Calculated properties

Calculations on GaMg<sub>6</sub>O<sub>8</sub> [Fm-3m] with DFT (r2SCAN) yield a DOS at the Fermi level of 0.27 per eV per atom.